When Mg5SeS4 (#87) (pair: S Se) is calculated with PET-MAD, in a cluster expansion on structures that the potential relaxed and DFT didn't, the antisite fraction at 1000 K from an MLIP-based cluster expansion is 80 % and the cluster-expansion ordering energy based on a machine-learned interatomic potential is 0.0 meV per atom.
When Y3AsSe2 (#71) (pair: As Se) is calculated with PET-MAD, in a cluster expansion on structures that the potential relaxed and DFT didn't, the antisite fraction at 1000 K from an MLIP-based cluster expansion is 66.7 % and the cluster-expansion ordering energy based on a machine-learned interatomic potential is 6 meV per atom.